Calculated properties

With HSE06 ΔSCF on r2SCAN+rVV10 geometries, we obtain for a surface Si atom (bonded to 3 O, and to C of the adsorbate; 1.4 Å below the adsorbate-free surface's top heavy atom) beside reacted MgCp2 (split into C5H5Mg (on O) and C5H5 (on Si)) on dehydrated a-SiO2 (strained, exposed Si sites, 1.4 free OH nm⁻²) (surface concentration Γ = 0.69 nm⁻²) (remark: its lab check passed, but had no case like this; one small patch, and a learned potential made the glass; the surface is metastable, as it has a lower form; other products may be lower) an EB(Si 2p3/2) (adsorbate-free surface E_vac = 0, calibrated to one experimental line) of 108.22 eV and a Si 2p3/2 relative binding energy (substrate line set to zero) of -0.63 eV. With HSE06 ΔSCF on r2SCAN+rVV10 geometries, we obtain for a surface Si atom (bonded to 3 Si, and to C of the adsorbate; 0.4 Å below the adsorbate-free surface's top heavy atom; one of 2 alike) beside intact adsorbed MgCp2 on bare Si(100), with buckled dimers (p(2×2)) (coverage 0.85 per nm²) (remark: its lab check passed, but had no case like this; partly dissociated, with a bond stretched by over 18%) an EB(Si 2p3/2) (adsorbate-free surface E_vac = 0, calibrated to one experimental line) of 104.68 eV and a Si 2p3/2 relative binding energy (substrate line set to zero) of 0.39 eV.